Calculated properties

* GaO(OH) (#160): r2SCAN meta-GGA depth of the polar well 15.0 meV per atom, barrier to reversing the polarisation 15.0 meV per atom
* PbBi2Se4 (R-3m): r2SCAN+rVV10 depth of the polar well 0.0 meV per atom, barrier to reversing the polarisation 0.0 meV per atom
* Sr3Sn2GeTe6 (#6): rev-vdW-DF2 depth of the polar well 13.5 meV per atom, barrier to reversing the polarisation 13.5 meV per atom
* ScO(OH) (#160): r2SCAN+rVV10 depth of the polar well 27.7 meV per atom, barrier to reversing the polarisation 27.7 meV per atom